Simulation summary

4H-SiC, technetium incorporated on the silicon sublattice, 4H polytype, charge 0, spin 1/2, on the quasi-cubic site of Si, about C1 symmetry, nucleus: C with 3 Si at 1.87 to 1.88 Å and 1 Tc at 2.04 Å, 2.04 Å from the atom with the most spin
functional: PBEsol on HSE06 geometries
isotropic ¹³C hyperfine coupling constant: -10.4 MHz
dipolar part of the ¹³C hyperfine interaction, (A∥ − A_iso)/2: 2.04 MHz
Voronoi atomic spin population ρ: 0.023 electrons

cubic diamond (C), germanium-vacancy complex, charge 0, spin 1, about D3d symmetry, nucleus: C with 3 C at 1.51 to 1.53 Å and 1 Ge at 2.02 Å, with the most spin, mean of 6 alike
functional: HSE06
isotropic ¹³C hyperfine coupling constant: 46.1 MHz
dipolar part of the ¹³C hyperfine interaction, (A∥ − A_iso)/2: 14.0 MHz
Voronoi atomic spin population ρ: 0.241 electrons
l = 0 projected spin population in the atom's PAW sphere: 0.017 electrons
PAW-sphere p spin population of the atom: 0.154 electrons